First-principles data

At the PBEsol ΔSCF on r²SCAN+rVV10 geometries level, a surface Ru atom (bonded to 6 Al and 4 Ru, and to N of the adsorbate; 0.2 Å above the adsorbate-free surface's top heavy atom; one of 2 alike) beside intact adsorbed SiH(NMe2)3 on RuAl(110) (clean surface) (coverage 1.00 per nm²) (remark: its lab check passed, but had no case like this; at best metastable, as a reacted form is lower) shows a ΔEB(Ru 3d5/2) relative to the substrate line of 0.16 eV.
At the RPBE ΔSCF on r²SCAN+rVV10 geometries level, a Ru atom (in O3Ru; bonded to 3 O, and to 2 Ru of the surface) of the adsorbed product of the step RuO4 → RuO3* + O* on adsorbate-free Ru(0001) (coverage 0.99 per nm²) (remark: not checked against measurements; the product may have lower forms; less sure for a transition metal in a compound) shows a ΔBE(Ru 3d5/2) vs. Ru bonded to 4 O in gas-phase RuO4, after adding the work function Φ of the adsorbate-free surface of -8.54 eV.
At the PBEsol ΔSCF on r²SCAN+rVV10 geometries level, a Ru atom (bonded to 7 C, and to 3 Mo of the surface) of intact adsorbed (benzene)(1,3-cyclohexadiene)ruthenium on adsorbate-free Mo(110) (coverage 0.89 per nm²) (remark: not checked against measurements; partly dissociated, with a bond stretched by over 18%; less sure for a transition metal in a compound) shows a core-level Ru 3d5/2 binding-energy shift (relative to Ru bonded to 10 C in gaseous Ru(C6H6)(chd), after adding the adsorbate-free surface's work function) of -0.37 eV.
At the r²SCAN ΔSCF on r²SCAN+rVV10 geometries level, a Ru atom (in C8H8O2Ru; bonded to 6 C, and to O of the surface) of the adsorbed product of the step Ru(chd)(CO)3 → Ru(chd)(CO)2* + CO (chd = 1,3-cyclohexadiene) on hydroxylated m-HfO2(-111) with terminal and bridging OH coverages of 2.3 and 2.3 nm⁻² (coverage 0.76 per nm²) (remark: not checked against measurements; the product may have lower forms; less sure for a transition metal in a compound) shows a core-level Ru 3d5/2 binding-energy shift (relative to Ru bonded to 7 C in gaseous Ru(chd)(CO)3) of -1.12 eV, an initial-state part of the Ru 3d5/2 shift (relative to Ru bonded to 7 C in gaseous Ru(chd)(CO)3) of -0.26 eV and a final-state (screening) part of the Ru 3d5/2 shift (relative to Ru bonded to 7 C in gaseous Ru(chd)(CO)3) of -0.86 eV.
According to r²SCAN ΔSCF on r²SCAN+rVV10 geometries, a Ru atom (in a molecule with no bond to the surface; bonded to 7 C) of intact adsorbed tricarbonyl(1,3-cyclohexadiene)ruthenium on OH-terminated amorphous SiO2 (4.1 OH nm⁻²) (coverage 0.69 per nm²) (remark: not checked against measurements; one small patch, and a learned potential made the glass; the surface is metastable, as it has a lower form; less sure for a transition metal in a compound) has a core-level Ru 3d5/2 binding-energy shift (relative to Ru bonded to 7 C in gaseous Ru(chd)(CO)3) of -0.28 eV, an initial-state part of the Ru 3d5/2 shift (relative to Ru bonded to 7 C in gaseous Ru(chd)(CO)3) of 0.41 eV and a final-state (screening) part of the Ru 3d5/2 shift (relative to Ru bonded to 7 C in gaseous Ru(chd)(CO)3) of -0.69 eV.